Simulation summary

Q: What does HSE06-D3(BJ)//r²SCAN+rVV10 give for the reaction SiH3CH3(g) → SiH2CH3* + H* (dissociative adsorption; SiH2CH3 goes to the As atom and H to the Si atom) at the two atoms of one dimer (bare Si and bare As) on bare Si(001)-2×1 surface (periodic surface cell, 2.36 nm²) (remark: not checked against measurements; its electronic state is in doubt)?
A: The adsorption energy of the reactant before it reacts (negative values mean binding) is -0.65 eV and the energy of reaction, from isolated reactants to product is -1.52 eV.

Task: estimate the PBE0-D3(BJ)//ωB97X-D3(BJ) result for the gas-phase ion-pair formation e⁻ + Rh(hfac)(C2H4) → Rh(C2H4)⁺ + hfac⁻ + e⁻ (hfac: hexafluoroacetylacetonato) (remark: not checked against measurements).
Answer: 0 K thermochemical limit for the reaction 6.82 eV

Q: What does LAK give for interstitial O in a stack of monoclinic ZrO2(010) between TiN(001) electrodes (9.2 Å from the electrode's outer plane at interface 2, in the monoclinic ZrO2, 9.2×10¹³ per cm²) (remark: one site in one model; the defect moves or rebonds away from this site; includes a wider rearrangement of the stack; a lone defect's would differ; only one void was searched; not checked against measurements)?
A: The defect formation energy, EF set by the metal electrode, μ from the total energy of the O₂ molecule is -4.29 eV.

Q: What does transition-state theory on optB88-vdW//r²SCAN+rVV10 give for the reaction Ru(tmm)(CO)3 → Ru(tmm)(CO)2* + CO (Ru(tmm)(CO)3 = tricarbonyl(trimethylenemethane)ruthenium) at a full inhibitor layer of acetylacetone (enol) (bound by Hacac + OH* → C5H7O2* + H2O; 2.0 per nm²) on amorphous TiO₂ with 4.1×10¹⁴ OH/cm² (A = 1.46 nm², P = 10 Pa) (remark: not checked against measurements; an unconfirmed saddle; one patch of a glass that a learned potential made; with estimated vibrations)?
A: The log10 of the rate constant from the adsorbed state in s⁻¹ at 250 °C is -6.3.

Q: What does HSE06 on r²SCAN geometries give for the a-type threading dislocation in silicon carbide in P6₃mc, #186 (4H, Burgers vector b = 1/3⟨11-20⟩, dislocation line ∥ [0001], (11̄00) glide plane, most stable core found, periodic dipole array, core–core distance 11 Å) (remark: not checked against measurements)?
A: The E_core + Eel per unit length, mean of two different cores is 2.641 eV/Å.

Task: estimate the DFT-LDA result for orthorhombic Pca2_1 HfO₂ with Al and Ce on 12.5% and 6.25% of the cation sites and compensating V_O on 3.12% of the O sites (fully relaxed, single Hf₂₆Al₄Ce₂O₆₂ SQS) (remark: not checked against measurements; uncertain, as one strain is very soft).
Answer: VRH bulk modulus 203 GPa and Hill average of the shear modulus, μH 83 GPa

Task: estimate the r2SCAN meta-GGA result for an In atom (neighbours O at 2.08, 2.10, 2.14 and 2.24 Å; nearest metal In at 3.26 Å; 2.17 Å from the defect) at an O vacancy (charge +1; the missing O was bonded to 2 In and 2 Zn; nearest metals In at 1.9 Å, In at 2.2 Å, Zn at 2.4 Å, Zn at 3.1 Å and Zn at 3.6 Å) in underdense amorphous InGaZnO₄ of density 5.53 g/cm³ (remark: a learned potential made the glass; this form is never the stable one in HSE06).
Answer: atomic s spin population ρs in the PAW sphere 0.035 electrons, atomic p spin population (PAW sphere) 0.017 electrons and nd↑ − nd↓ in the atom's PAW sphere 0.002 electrons

Q: What does transition-state theory on r²SCAN+rVV10 give for the reaction O-[C3H9Si]* + MoO2Cl2 → O-MoO2Cl* + [C3H9Si]Cl at a full inhibitor layer of hexamethyldisilazane (bound by SiMe3(NHSiMe3) + H* → SiC3H9* + SiC3H11N; 2.8 per nm²), less one molecule per cell, on amorphous SiO2 with 4.1 OH per nm² (1.45 nm² cell, gas at 10 Pa) (remark: not checked against measurements; one patch of a glass that a learned potential made; the slab has a lower form; with estimated vibrations)?
A: The log10 of the net rate per site in s⁻¹ at 250 °C, ignoring competing reactions is -9.4, the log10 of the net rate per site in s⁻¹ at 400 °C, ignoring competing reactions is -7.4 and the log10 of the net rate per site in s⁻¹ at 550 °C, ignoring competing reactions is -6.1.

Q: What does binary-encounter-Bethe (BEB) theory on Hartree-Fock orbitals with an ωB97M-V threshold give for gaseous pyrimidine (remark: not checked against measurements)?
A: The total electron-impact ionization cross section at 10 eV is 0.0111 Å², the total electron-impact ionization cross section at 12 eV is 0.381 Å², the total electron-impact ionization cross section at 15 eV is 1.38 Å², the total electron-impact ionization cross section at 20 eV is 3.38 Å², the total electron-impact ionization cross section at 30 eV is 6.80 Å² and the total electron-impact ionization cross section at 50 eV is 9.99 Å².

Q: What does ωB97M(2)//PBE0-D3(BJ) give for gaseous NbCl?
A: The energy of the broken-symmetry triplet relative to the quintet is 62.5 kJ/mol.

Q: What does HSE06 on r²SCAN geometries give for a Zn atom (bonded to 4 O at 1.94 to 2.01 Å) in amorphous ternary oxide containing gallium and zinc in a mole ratio of 2 to 1 (defect-free, melt-quenched sample 2) (remark: such values missed their lab check; a learned potential made the glass)?
A: The ⁶⁷Zn C_Q is 18.4 MHz.

Task: estimate the harmonic transition-state theory on rev-vdW-DF2 result for the elementary step MoO₂Cl₂(ads) + H(ads) → MoO₂Cl(ads) + HCl(ads) on tetragonal MoSi₂(112) with Si termination (remark: this method missed its lab check on barriers; a lower path, on which other bonds change too, may exist; only an estimate, as no saddle converged).
Answer: lg(kf/s⁻¹) at 200 °C, site-normalised, unit coverages -8.9, lg(kf/s⁻¹) at 300 °C, site-normalised, unit coverages -5.0 and lg(kf/s⁻¹) at 400 °C, site-normalised, unit coverages -2.2